DFT results

We ran r2SCAN on an aluminum dopant on a germanium site (Al_{Ge}) (next to 2 Si and 2 Sn) in Ge2Si7Sn3 (space group Pm) (1 out of 4) and found that its lattice parameter a is 7.118 Å, its unit-cell parameter b is 4.022 Å, its unit-cell parameter c is 10.00 Å, its average distance from the impurity site to the 4 nearest atoms is 2.527 Å and its ΔV/V (per-atom volumes) is 0.316 %.

We ran HSE06 on the (101) face of HfIn3Sc2 (space group P4/mmm) (6.1 Å thick film) and found that its D(E) averaged from about 0.2 eV below to about 0.2 eV above E_F is 0.557 states/eV per atom.